Computed values

Formula; Space group; Case; Functional; Remark; E_surf [J/m2]
potassium hexafluoroarsenate(V) (KAsF₆); C2/m, No. 12; (001) slab, 4.2 Å film; PBEsol; -; 0.04
Pd₂B(001) surface; Pnnm, No. 58; 4.7 Å film; BEEF-vdW; doubtful: it includes the strain energy of another functional's geometry; 1.85
Cs3Cl2Br; P-3m1; (11-20) surface, 9.9 Å film; r2SCAN; -; 0.20
Ti₄VGa₅(101) surface; P4/mmm, No. 123; 8.1 Å film; SevenNet-0 (machine-learned potential); -; 1.80
CrMn₂Ga(110) surface; P4/mmm, No. 123; 8.0 Å film; PBEsol; doubtful; 2.16
ZrCoBC(100) surface; P4/nmm, No. 129; 5.0 Å film; HSE06; doubtful: it includes the strain energy of another functional's geometry; 3.15
half-Heusler HfPtPb(110) surface; -; 9.1 Å film; HSE06; doubtful: it includes the strain energy of another functional's geometry; 1.65
Rb₂MgCdF₆(110) surface; Fm-3m, No. 225; 11.9 Å film; BEEF-vdW; doubtful: it includes the strain energy of another functional's geometry; 0.84